At the r²SCAN level, Hf3W4C7 in P6_3/mmc, hexagonal shows a net spin moment of 0.00 μ_B/atom.

According to HSE06, Mg38GeO40 in I4/m, tetragonal has a net spin moment of 0.00 μ_B/atom.

According to r²SCAN, La2Ru3Ge5 in Ibam, orthorhombic has a net spin moment of 0.00 μ_B/atom.

At the r²SCAN level, ScZrN2 in I4_1/amd, tetragonal shows a net spin moment of 0.00 μ_B/atom.

At the r2SCAN+rVV10 level, SiBCP in R3m, rhombohedral shows a net spin moment of 0.00 μ_B/atom.

At the r2SCAN+rVV10 level, RbPd2Ge2 in I4/mmm shows a net spin moment of 0.00 μ_B/atom.

According to r²SCAN, Cd2SnSF4 in R-3m has a net spin moment of 0.00 μ_B/atom.

At the r2SCAN+rVV10 level, HgAu2O(CO3) in P1, triclinic shows a net spin moment of 0.00 μ_B/atom.

According to r2SCAN+rVV10, CsReSiN4 in P-3m1 has a net spin moment of 0.00 μ_B/atom.

According to r²SCAN, Cs2Zr27Bi18N18 in P3m1, trigonal has a net spin moment of 0.00 μ_B/atom.

According to r²SCAN, Ti2AgHg in P4/nmm, tetragonal has a net spin moment of 0.00 μ_B/atom.

According to r²SCAN, MgPt3B2 in P6222 has a net spin moment of 0.00 μ_B/atom.

According to r2SCAN+rVV10, KLa2ThSb2Te2 in R-3m, rhombohedral has a net spin moment of 0.00 μ_B/atom.

According to r2SCAN+rVV10, BaLaYSnOS in P4/nmm, tetragonal has a net spin moment of 0.00 μ_B/atom.

At the HSE06+D3 level, NbSCl in Pnnm, orthorhombic shows a net spin moment of 0.00 μ_B/atom.

At the HSE06 level, Ga7RhTi8O28 in P1, triclinic shows a net spin moment of 0.00 μ_B/atom.

According to r²SCAN, Ni6Zn5Sb2 in R-3m has a net spin moment of 0.00 μ_B/atom.

At the r²SCAN level, VOsB4 in Pmma, orthorhombic shows a net spin moment of 0.00 μ_B/atom.

At the r²SCAN level, Hf2ON2 in Pnma, orthorhombic shows a net spin moment of 0.00 μ_B/atom.

According to PBEsol, Sc4Ti4WRu6Ir in Fm-3m, cubic has a net spin moment of 0.00 μ_B/atom.

According to r2SCAN+rVV10, Tl3AsO3 in R3m, rhombohedral has a net spin moment of 0.00 μ_B/atom.

According to r²SCAN, RbTh2(AsO4)3 in C2/c, monoclinic has a net spin moment of 0.00 μ_B/atom.

At the r²SCAN level, Lu2AgGa in Fm-3m shows a net spin moment of 0.00 μ_B/atom.

At the r²SCAN level, K4H(OH)3 in R3m shows a net spin moment of 0.00 μ_B/atom.

According to r²SCAN, InHf3N2 in P6_3/mmc, hexagonal has a net spin moment of 0.00 μ_B/atom.

At the r²SCAN level, Be3InBP4 in P-43m shows a net spin moment of 0.00 μ_B/atom.

At the r²SCAN level, Zr7Co4As8 in F-43m shows a net spin moment of 0.00 μ_B/atom.

According to r2SCAN+rVV10, NaAlTe2 in Fdd2, orthorhombic has a net spin moment of 0.00 μ_B/atom.

According to PBEsol, MgGeO3 in C2/m, monoclinic has a net spin moment of 0.00 μ_B/atom.

At the r²SCAN level, CeThN2 in R-3m (remark: the magnetic order is undecided) shows a net spin moment of 0.20 μ_B/atom.

According to r2SCAN+rVV10, Ca3Mg2Ru2Si2 in I4/mmm, tetragonal has a net spin moment of 0.00 μ_B/atom.

According to r²SCAN, Li3LaAs2 in Pmn2_1, orthorhombic has a net spin moment of 0.00 μ_B/atom.